DFT results

With DFT-r2SCAN, we obtain for the La-Ni-In compound La$_4$NiIn (C2/c, no. 15) an interband ε2 (0.5 eV) of 85, an interband ε2 (0.75 eV) of 60, an interband ε2 (1 eV) of 50, an interband ε2 (1.25 eV) of 40, an interband ε2 (1.5 eV) of 28 and an interband ε2 (2 eV) of 20. With DFT-r2SCAN, we obtain for the Sc-Rh-Au compound Sc$_2$RhAu (P4/mmm, no. 123) an interband ε2 (3 eV) of 6.3 and an interband ε2 (5 eV) of 10. With DFT-r2SCAN, we obtain for Ba4AuIn2 (I4/mmm) an interband ε2 (0.5 eV) of 61, an interband ε2 (0.75 eV) of 39, an interband ε2 (1 eV) of 25, an interband ε2 (1.25 eV) of 18, an interband ε2 (1.5 eV) of 16 and an interband ε2 (2 eV) of 9.7. With DFT-r2SCAN, we obtain for CaZr3Rh4 (R-3m) an interband ε2 (3 eV) of 12 and an interband ε2 (5 eV) of 11. Calculations on CaIrGe2 (Cmcm) with DFT-r2SCAN yield an interband ε2 (3 eV) of 9.8 and an interband ε2 (5 eV) of 8.0. With DFT-r2SCAN, we obtain for palladium platinum boride (Pd$_2$PtB) (Imm2, no. 44) an interband ε2 (0.5 eV) of 44, an interband ε2 (0.75 eV) of 43, an interband ε2 (1 eV) of 35, an interband ε2 (1.25 eV) of 38, an interband ε2 (1.5 eV) of 30 and an interband ε2 (2 eV) of 18. With DFT-r2SCAN, we obtain for the Ca-La-Ir compound CaLa$_3$Ir$_2$ (Ibam, no. 72) an interband ε2 (3 eV) of 13 and an interband ε2 (5 eV) of 7.3. With DFT-r2SCAN, we obtain for Ra$_2$LuPoO$_6$ (Fm$\bar{3}$m, no. 225) an interband ε2 (3 eV) of 0.48 and an interband ε2 (5 eV) of 0.74. With DFT-r2SCAN, we obtain for the Ba-Au-Al compound BaAu$_2$Al$_2$ (C2/c, no. 15) an interband ε2 (3 eV) of 8.9 and an interband ε2 (5 eV) of 5.7. Calculations on the Ba-Ca-Ga compound BaCa$_2$Ga$_2$ (I4/mmm, no. 139) with DFT-r2SCAN yield an interband ε2 (3 eV) of 6.1 and an interband ε2 (5 eV) of 5.7. Calculations on Y4Sb3S (Cmmm) with r2SCAN+rVV10 yield an interband ε2 (3 eV) of 9.5 and an interband ε2 (5 eV) of 9.3. Calculations on the Rh-Ga-Al compound Rh$_2$GaAl (Fm$\bar{3}$m, no. 225) with DFT-r2SCAN yield an interband ε2 (0.5 eV) of 9.7, an interband ε2 (0.75 eV) of 19, an interband ε2 (1 eV) of 20, an interband ε2 (1.25 eV) of 18, an interband ε2 (1.5 eV) of 17 and an interband ε2 (2 eV) of 13. Calculations on zirconium zinc arsenide (Zr$_6$Zn$_{23}$As) (Fm$\bar{3}$m, no. 225) with DFT-r2SCAN yield an interband ε2 (3 eV) of 19 and an interband ε2 (5 eV) of 11. Calculations on yttrium platinum antimonide (Y$_2$Pt$_9$Sb) (P4/mmm, no. 123) with DFT-r2SCAN yield an interband ε2 (0.5 eV) of 34, an interband ε2 (0.75 eV) of 34, an interband ε2 (1 eV) of 34, an interband ε2 (1.25 eV) of 29, an interband ε2 (1.5 eV) of 28 and an interband ε2 (2 eV) of 25. With DFT-r2SCAN, we obtain for LiCa2Al (Fm-3m) an interband ε2 (0.5 eV) of 58, an interband ε2 (0.75 eV) of 54, an interband ε2 (1 eV) of 28, an interband ε2 (1.25 eV) of 13, an interband ε2 (1.5 eV) of 11 and an interband ε2 (2 eV) of 9.2. Calculations on LaRhPt (Imma) with DFT-r2SCAN yield an interband ε2 (3 eV) of 18 and an interband ε2 (5 eV) of 8.6. With DFT-r2SCAN, we obtain for vanadium manganese silicide (VMn$_5$Si$_2$) (R$\bar{3}$m, no. 166) an interband ε2 (3 eV) of 32 and an interband ε2 (5 eV) of 8.8. With DFT-r2SCAN, we obtain for the W-Mo-Ni compound WMoNi$_2$ (Pm, no. 6) an interband ε2 (3 eV) of 25 and an interband ε2 (5 eV) of 13. With DFT-r2SCAN, we obtain for the Pt-Au-Zn compound Pt$_2$AuZn (R$\bar{3}$m, no. 166) an interband ε2 (3 eV) of 11 and an interband ε2 (5 eV) of 6.7. Calculations on lanthanum technetium bromide (La$_2$Tc$_2$Br) (P6$_3$/mmc, no. 194) with r2SCAN+rVV10 yield an interband ε2 (0.5 eV) of 14, an interband ε2 (0.75 eV) of 27, an interband ε2 (1 eV) of 25, an interband ε2 (1.25 eV) of 16, an interband ε2 (1.5 eV) of 20 and an interband ε2 (2 eV) of 14. With DFT-r2SCAN, we obtain for TaCoIrCu (F-43m) an interband ε2 (0.5 eV) of 62, an interband ε2 (0.75 eV) of 45, an interband ε2 (1 eV) of 33, an interband ε2 (1.25 eV) of 29, an interband ε2 (1.5 eV) of 30 and an interband ε2 (2 eV) of 22. Calculations on the Au-Zn-Ga compound Au$_2$ZnGa (C2/c, no. 15) with DFT-r2SCAN yield an interband ε2 (3 eV) of 8.3 and an interband ε2 (5 eV) of 4.1. With DFT-r2SCAN, we obtain for the La-Ir-Sn compound La$_3$Ir$_4$Sn$_4$ (I$\bar{4}$3m, no. 217) an interband ε2 (0.5 eV) of 22, an interband ε2 (0.75 eV) of 15, an interband ε2 (1 eV) of 18, an interband ε2 (1.25 eV) of 26, an interband ε2 (1.5 eV) of 27 and an interband ε2 (2 eV) of 25. With r2SCAN+rVV10, we obtain for Ni2AsSe3 (P-3m1) an interband ε2 (3 eV) of 10 and an interband ε2 (5 eV) of 4.9.